Calculated properties

Cs2GeI4 (space group I4/mmm) by PET-OMat-S+D3(BJ) (machine-learned potential) => G_H 6.39 GPa, Young's modulus (Voigt–Reuss–Hill average) 16.65 GPa, elastic modulus C11 33.61 GPa, elastic modulus C12 4.56 GPa, elastic modulus C13 5.76 GPa, elastic modulus C33 27.68 GPa
hexagonal La2O3, substitutional Si on the O site (6-fold site), 16.7% Si doping by optB88-vdW => theoretical largest eigenvalue gap in the neighborhood of the Fermi level 0.901 eV, theoretical highest occupied to lowest unoccupied eigenvalue gap 0.000 eV; vs experimental value: undoped La2O3 (P-3m1): band gap 6.0 eV (indirect, approximate)
Hf2NbC3 (space group I4/mmm), (001) surface, 6.8 Å film by DFT-PBEsol => DOS within ~0.2 eV of E_F 0.284 states/eV per atom
Mo2RuAl5 (space group P4/mmm), Fe substituting for Ru, 1 in 4 by DFT-HSE06 => spin polarisation in the vicinity of the Fermi level -4.92 %, max. atomic spin moment m_s 2.930 μB
SnBe2SiP4 (space group I-4) by DFT-r2SCAN => cell length a 5.262 Å, lattice constant c 10.54 Å, ρ_calc 3.286 g cm⁻³, ⟨d_NN⟩ 2.230 Å, shortest interatomic contact 2.173 Å
WTa2Si2 (space group P4/mbm) by DFT-PBEsol => DOS within ~0.4 eV of E_F 0.555 states/eV per atom
EuBaH2Cl2 (space group Imma) by DFT-HSE06 => CBM effective mass 0.54 mₑ
Ag3PdLa4 (space group Pmm2), neutral La interstitial, 32-atom host supercell, chemical potentials taken from the elemental phases by DFT-PBEsol => E_f 1.4 eV